[DFT (PBE)] diamond-cubic Ge in Fd-3m, neutral Cu_i defect, supercell size: 32 atoms, reference: pure elements (remark: doubtful): formation energy = 1.63 eV
[r²SCAN+D4] Ga5NP3As in Imm2, (100) surface plane, 5.6 Å thick layer: electron affinity = 4.92 eV
[DFT (PBEsol)] MgMn6Sn5Ge in P6mm: formation energy = -0.03 eV per atom
[DFT (PBEsol)] ordered Hf0.5Zr0.5SiO4 in I-4m2, Ge_Si defect (site 1 of 2), 1/6 substitution: substitution energy = 3.73 eV
[DFT (PBEsol)] ordered Sr0.25Ca0.75Se in Pm-3m: static dielectric constant = 12.6
[DFT (PBE)] GaSc2SbSeTe5 in Pm: formation energy = -0.74 eV per atom
[DFT (PBEsol)] Te in Pm-3m, neutral O_i defect, cell size N_atoms = 32: largest shift of a host atom = 0.238 Å
[DFT (PBEsol)] Mo6SnS8 Chevrel phase, Se_S defect (3-fold site), 12.5% Se substitution (remark: doubtful): density of states within about 0.4 eV of the Fermi level = 0.473 states/eV per atom
[SevenNet-l3i5 (machine-learned potential)] ordered Ge0.375Si0.625 in P3m1, neutral V_Ge defect (site 1 of 3), 32-atom host supercell, Ge-rich regime: formation energy = 2.62 eV
[DFT (PBEsol)] In2AlNSb2 in I-4m2, (100) surface plane, 4.1 Å thick layer: density of states within about 0.2 eV of the Fermi level = 0.161 states/eV per atom
[DFT-LDA] ZnGeN2 in R3m, C_N defect (next to 3 Ge and 1 Zn), 1/14 substitution (remark: doubtful: it includes the strain energy of another functional's geometry): substitution energy = 1.87 eV
[r2SCAN meta-GGA] ordered LaB2O4Br0.5Cl0.5 in P1: density = 4.239 g/cm³, mean distance to the nearest neighbour = 1.679 Å, lattice constant a = 4.242 Å, lattice constant b = 6.640 Å, lattice constant c = 8.335 Å, mean distance from Cl to its nearest neighbour = 2.932 Å
[r2SCAN meta-GGA] Al2S3 in R-3c, (10-10) surface plane, 7.0 Å thick layer: electron affinity = 3.24 eV
[DFT (PBEsol)] monoclinic TiO, (010) surface plane, 8.3 Å thick layer: mean distance to the nearest neighbour = 2.000 Å, distance between the film's outermost nuclei = 6.644 Å, shortest distance between two atoms = 1.956 Å
[EAM (force field)] bcc Au, (110) surface plane, 9.3 Å thick layer: surface energy = 1.21 J/m² [expt.: Au (fcc, Fm-3m): mean surface energy = 1.4 J/m² (solid surface tension)]
[DFT (PBEsol)] rock salt BaS in Fm-3m, neutral V_S defect, cell size N_atoms = 32 (remark: doubtful: the moment doesn't fit the electron count, so bands are partly filled on this k-mesh): calculated widest gap near the Fermi level = 1.685 eV, calculated gap between filled and empty levels = 0.000 eV [expt.: undoped BaS (Fm-3m): band gap = 4.0 eV]
[optB88-vdW] Sr2Pb3 in P4/mbm, (100) surface, 12.6 Å film: surface energy = 0.57 J/m²
[DFT (PBEsol)] TiNbO4, thin (100)-oriented layer, film thickness ca. 10 Å, Miller indices {110} in the underlying tetragonal lattice, Se substitution at the outermost O positions: work function = 5.09 eV
[DFT-LDA] ordered LiSe0.25S0.75 in P3m1: formation energy = -1.02 eV per atom
[DFT (PBE)] Sb2InP3 in P-6m2, (11-20) surface plane, 4.7 Å thick layer: surface energy = 0.28 J/m²
[SevenNet-l3i5 (machine-learned potential)] YScAlN3 in P3m1, S substituting for N (next to 3 Al and 3 Sc), 1 in 12: substitution energy = 0.39 eV
[TPSS] WVS4 in P-6m2: density of states within about 0.4 eV of the Fermi level = 0.206 states/eV per atom, spin polarisation near the Fermi level = -31.91 %, largest spin moment on one atom = 0.782 μB
[MACE-MPA-0 (machine-learned potential)] BeZn3S3Se in P3m1, neutral Se_S defect (site 2 of 3), supercell size: 32 atoms, reference: pure elements: formation energy = 0.32 eV
[PET-OMat-S+D3(BJ) (machine-learned potential)] ZnCd2S3 in Cmc21: energy of mixing from ZnS and CdS in the P63mc structure = 3.100 meV/atom